crystal & space group & method & result & experimental value \\
\hline
CrSBr & Pmmn & r²SCAN & density 3.86 g/cm³; energy above competing phases -13 meV/atom; cohesive energy 3.67 eV/atom & density 4.099 g/cm³ (single crystal, 294 K, X-ray density, single-crystal X-ray diffraction) \\
Cr$_2$MgO$_7$ & I4$_1$ & GGA-PBE & formation energy -1.91 eV per atom & - \\
TcCrLiO$_4$ & Imm2 & r²SCAN & density 5.04 g/cm³; energy above competing phases 2 meV/atom; cohesive energy 5.34 eV/atom & - \\
Rb$_2$Te$_2$ & P4/mbm & r2SCAN+rVV10 & volume 38.8 Å³ per atom & - \\